First-principles data

When rhombohedral Al<sub>2</sub>ZnAu<sub>4</sub>Sc (space group R-3m, no. 166) is calculated with r2SCAN, the volume-normalised absorption cross-section of a small spherical particle in water over 400–700 nm is 18 μm²/μm³ and the volume-normalised absorption cross-section of a small spherical particle in water over 700–1350 nm is 3.4 μm²/μm³.
When monoclinic Au<sub>2</sub>MnCuO<sub>6</sub> (space group C2/c, no. 15) is calculated with r2SCAN+U, the average Bader volume per Cu atom is 9.8 Å^3, the average Bader volume per Mn atom is 7.2 Å^3, the average Bader volume per Au atom is 15.9 Å^3 and the average Bader volume per O atom is 11.1 Å^3.
We ran HSE06 on monoclinic CaSiSe<sub>3</sub> (space group P2<sub>1</sub>/c, no. 14) and found that its calculated E<sub>g</sub>^dir is 2.96 eV and its calculated band gap including spin-orbit coupling is 2.75 eV.
When LiLaGeO4 (space group Pbcn) is calculated with HSE06, the calculated E<sub>g</sub>^dir is 6.22 eV and the calculated band gap including spin-orbit coupling is 6.23 eV.
When hexagonal Nb<sub>4</sub>BaO<sub>11</sub> (space group P6<sub>3</sub>22, no. 182) is calculated with r2SCAN, the electric field gradient (EFG) V<sub>zz</sub> at barium nuclei is -6.72 ×10²¹ V/m², the η of the EFG at Ba is 0.00, the magnitude of the Ba quadrupole coupling constant is 38.4 MHz and the Ba NQR frequency ν<sub>NQR</sub> (highest line) is 19.2 MHz.
We ran r2SCAN on tetragonal Co<sub>2</sub>MnTi<sub>3</sub> (space group P4/mmm, no. 123) and found that its Ti–Mn nearest-neighbor distance is 2.54 Å and its Ti–Co nearest-neighbor distance is 2.56 Å.
We ran r2SCAN+rVV10 shifted to the HSE06 gap on monoclinic TaRbOBr<sub>4</sub> (space group C2, no. 5) and found that its n<sub>b</sub>(589 nm) is 2.04, its RI at 589 nm (close to the ab-plane normal) is 2.19 and its index of refraction at 589 nm along a principal axis tilted 3° from a is 2.24.
We ran r2SCAN on rhombohedral AlNaCs<sub>2</sub>H<sub>6</sub> (space group R-3m, no. 166) and found that its mean Bader effective charge Q<sub>B</sub> of Cs is 0.77 e, its mean Bader effective charge Q<sub>B</sub> of Na is 0.84 e, its mean Bader effective charge Q<sub>B</sub> of Al is 2.33 e and its mean Bader effective charge Q<sub>B</sub> of H is -0.78 e.
When Zr5C4O (space group Immm) is calculated with r2SCAN, the reflectivity (450 nm) is 36 %, the reflectivity (550 nm) is 26 %, the reflectivity (633 nm) is 26 % and the reflectivity (650 nm) is 28 %.
We ran r2SCAN on LaY3Mg6 (space group P21/m) and found that its magnetization is 0.032 T and its spin polarization at E<sub>F</sub> is 9 %.
We ran HSE06 on monoclinic MnAg<sub>3</sub>Br<sub>6</sub>Cl<sub>2</sub> (space group C2/m, no. 12) and found that its calculated band gap E<sub>g</sub> is 0.2 eV.
When monoclinic C<sub>14</sub>H<sub>12</sub>BBrN<sub>2</sub>O<sub>2</sub> (space group C2/m, no. 12) is calculated with r2SCAN+rVV10, the magnitude of the O quadrupole coupling constant is 5.82 MHz, the O NQR frequency ν<sub>NQR</sub> (highest line) is 1.74 MHz, the electric field gradient (EFG) V<sub>zz</sub> at nitrogen nuclei is -8.23 ×10²¹ V/m², the η of the EFG at N is 0.18, the magnitude of the N quadrupole coupling constant is 4.07 MHz and the N NQR frequency ν<sub>NQR</sub> (highest line) is 3.23 MHz.
We ran r2SCAN on orthorhombic RhLa (space group Pnma, no. 62) and found that its unscreened intraband plasma energy is 2.66 eV, its unscreened plasma energy (minimum over polarisation directions) is 2.16 eV, its lowest plasmon energy is 10.54 eV, its negative of the ratio of the real to the imaginary part of the permittivity at 633 nm is 0.01, its opaque-surface solar absorptance α<sub>sol</sub> is 42 % and its luminous transmittance T<sub>lum</sub> for a 10 nm thin film is 18 %.
We ran r2SCAN on monoclinic AuPd<sub>2</sub>Mg<sub>8</sub> (space group C2/m, no. 12) and found that its Pd 4d partial density of states at the Fermi level per eV per Pd atom is 0.099 and its Au 5d partial density of states at the Fermi level per eV per Au atom is 0.045.
When CuAgZn (space group P4/nmm) is calculated with r2SCAN, the ω<sub>p</sub> is 8.47 eV, the rms electron group velocity at E<sub>F</sub> is 12.4 ×10⁵ m/s, the ρ<sub>0λ</sub> product is 8.69 ×10⁻¹⁶ Ω m², the min. plasma freq. is 7.56 eV, the largest intraband plasma frequency is 8.89 eV and the ρλ along the most favorable axis is 7.85 ×10⁻¹⁶ Ω m².
We ran r2SCAN on cubic RhZrAs (space group F-43m, no. 216) and found that its calculated E<sub>g</sub>^dir is 1.68 eV.